Calculated properties

According to RPBE, TiTaVSi6 (P2) has an electronic DOS in a window of about ±0.4 eV centered on the Fermi energy of 0.318 states/eV per atom. At the PBE+D3(BJ) level, a H_{i}^0 center in orthorhombic Nb2S3Te (Pmn21) (calculated in a cell of 24 atoms) shows an electronic DOS in a window of about ±0.4 eV centered on the Fermi energy of 0.585 states/eV per atom. At the DFT-PBE level, A15 trichromium silicide shows an electronic DOS in a window of about ±0.4 eV centered on the Fermi energy of 0.708 states/eV per atom. According to WC, LiYHfZr (P3m1) has an electronic DOS in a window of about ±0.4 eV centered on the Fermi energy of 1.096 states/eV per atom. According to DFT-r2SCAN, a C_{i}^0 center in rhombohedral CNTaTi (R3m) (calculated in a cell of 28 atoms) has an electronic DOS in a window of about ±0.4 eV centered on the Fermi energy of 0.327 states/eV per atom. At the PBE+D3(BJ) level, trigonal MoNbS4 (P-3m1) (remark: doubtful) shows an electronic DOS in a window of about ±0.4 eV centered on the Fermi energy of 0.352 states/eV per atom. According to DFT-PBEsol, orthorhombic BiZn (Pbca) has an electronic DOS in a window of about ±0.4 eV centered on the Fermi energy of 0.142 states/eV per atom. At the r2SCAN+rVV10 level, an Ag_{Zn} center in C15 Zn2Zr (on 1 of 16 sublattice sites) (remark: doubtful) shows an electronic DOS in a window of about ±0.4 eV centered on the Fermi energy of 0.931 states/eV per atom. According to DFT-PBEsol, a v_{C}^0 center in trigonal CHfNZr (P3m1) (calculated in a cell of 36 atoms) has an electronic DOS in a window of about ±0.4 eV centered on the Fermi energy of 0.296 states/eV per atom. At the DFT-r2SCAN level, a v_{Co}^0 center in hexagonal BiCo (P63/mmc) (calculated in a cell of 32 atoms) shows an electronic DOS in a window of about ±0.4 eV centered on the Fermi energy of 0.847 states/eV per atom. According to PBE+D3(BJ), trigonal MoNbSe8W2 (P3m1) has an electronic DOS in a window of about ±0.4 eV centered on the Fermi energy of 0.219 states/eV per atom. According to DFT-PBEsol, tetragonal Al4CuNi3 (P4/mmm) has an electronic DOS in a window of about ±0.4 eV centered on the Fermi energy of 0.324 states/eV per atom. At the SCAN level, rhombohedral NiPd (R-3m) shows an electronic DOS in a window of about ±0.4 eV centered on the Fermi energy of 0.495 states/eV per atom, a spin polarisation near the Fermi level of -30.59 % and a largest local spin magnetic moment μ_spin of 1.039 Bohr magnetons. According to DFT-PBEsol, a v_{Ba}^0 center in tetragonal Ba2O6TaZr (P4/mmm) (calculated in a cell of 30 atoms) has an electronic DOS in a window of about ±0.4 eV centered on the Fermi energy of 0.095 states/eV per atom. At the PBE+D3(BJ) level, Cl substituting for S (site 5 of 6) in HfNbSnS6 (P3m1) (1 in 24) (remark: doubtful: the average over energy may be far from the value at the Fermi level itself, and can even change the other way) shows an electronic DOS in a window of about ±0.4 eV centered on the Fermi energy of 0.228 states/eV per atom. At the DFT-PBE level, a v_{Ti}^0 center in cubic AgAuTi6 (Fm-3m) (calculated in a cell of 32 atoms) shows an electronic DOS in a window of about ±0.4 eV centered on the Fermi energy of 1.606 states/eV per atom, a spin polarisation near the Fermi level of -0.43 % and a largest local spin magnetic moment μ_spin of 0.583 Bohr magnetons.